DFT results

When an interstitial H atom in Cr3Si5B (Pmmm) is calculated with r2SCAN meta-GGA, the binding energy of one added H atom is -1.48 eV, the volume that one added H atom takes up is 3.9 Å³ and the change of the cell's net moment with one H atom added is 0.00 μB.

We ran r2SCAN meta-GGA on Nb2HfC3 (P6_3/mmc) and found that its shear modulus is 198 GPa and its Young's modulus is 483 GPa.

When LaNiO3 (Pbcm) is calculated with r2SCAN meta-GGA, the shear modulus is 53 GPa and the Young's modulus is 141 GPa.

When TiZr4C5 (C2/m) is calculated with r2SCAN meta-GGA, the density is 6.27 g/cm³, the energy above competing phases is 46 meV/atom, the cohesive energy is 7.50 eV/atom and the states at Fermi level is 0.13 per eV per atom.

When Sc4In2N3 (R-3m) is calculated with r2SCAN meta-GGA, the formation energy is -1.6 eV per atom.

We ran DFT (PBEsol) on SnGaY2 (P2_1/m) and found that its formation energy is -0.8 eV per atom.

We ran r2SCAN meta-GGA on Ti2GeC MAX phase and found that its magnetic moment is 0.0 μB per atom.

We ran r2SCAN meta-GGA on TaSn2Ba3KO10 (P4/nmm) and found that its elongation of the equilibrium shape is 1, its flatness of the equilibrium shape is 4.18, its share of the equilibrium shape on its main form of face is 67 %, its mean surface energy of the equilibrium shape is 0.50 J/m² and its formation energy of a 5 nm particle is -2.591 eV per atom.

We ran r2SCAN meta-GGA on anatase-type ZrO2 and found that its mean linear thermal expansion at 300 K in the full quasi-harmonic approximation by r2SCAN is 1.9 10⁻⁶/K and its share of the positive part of the expansion at 300 K that modes with a negative Grüneisen parameter cancel, by r2SCAN is 50 %. In the lab, ZrO2 (phase not stated) shows a linear thermal expansion coefficient of 8 10⁻⁶/K.

We ran HSE06 hybrid DFT on Tl8HfMo6O24 (C2/m) and found that its theoretical band gap is 4.4 eV.

We ran r2SCAN+rVV10 on the (1 0 0) facet of Mg4As2Te (Fd-3m) and found that its surface energy is 0.8 J/m².

When NaTi6B10Sb2 (P-3m1) is calculated with r2SCAN+rVV10, the density is 5.24 g/cm³, the energy above competing phases is 84 meV/atom, the cohesive energy is 6.14 eV/atom and the states at Fermi level is 0.27 per eV per atom.